According to rVV10, trigonal MoWSTe3 (space group P3m1, #156) (+2.4% shear strain between [11-20] and [0001]) has an average nearest-neighbour interatomic distance of 2.662 Å, a minimum first-shell coordination distance d_min of Te of 2.742 Å and a maximum distance from Te to its first-shell neighbors of 2.770 Å.